First-principles data

Within DFT-PBEsol, CaF2-type nickel disilicide is found to have a density of states within about 0.4 eV of the Fermi level of 0.293 states/eV per atom. A Ga substitutional on Al in B2 AlNi in Pm$\bar{3}$m, #221 (substitution level 1/16) was studied in DFT (LDA), where its density of states within about 0.4 eV of the Fermi level equals 0.449 states/eV per atom. Neutral interstitial N in Au$_5$Sb in R32, #155 (24-site supercell) was studied in r²SCAN+D4, where its density of states within about 0.4 eV of the Fermi level equals 0.297 states/eV per atom. Within DFT-r2SCAN, Co$_9$Ag$_2$Cu in Pm, #6 is found to have a density of states within about 0.4 eV of the Fermi level of 0.787 states/eV per atom, a spin polarisation near the Fermi level of -67.24 % and a largest spin moment on one atom of 1.966 μB. Sn2Si4C5Ge in Cm was studied in DFT (LDA), where its density of states within about 0.4 eV of the Fermi level equals 0.096 states/eV per atom. A neutral Ir vacancy (site 1 of 2) in VIr$_3$ in I4/mmm, #139 (32-site supercell) was studied in DFT-PBE, where its density of states within about 0.4 eV of the Fermi level equals 0.881 states/eV per atom. LiAlNi4Se8 in I-4m2 was studied in DFT-r2SCAN, where its density of states within about 0.4 eV of the Fermi level equals 0.637 states/eV per atom. Within DFT-PBEsol, a Zn substitutional on Al in ThAl$_4$C$_4$ in I4/m, #87 (substitution level 1/12) is found to have a density of states within about 0.4 eV of the Fermi level of 0.263 states/eV per atom.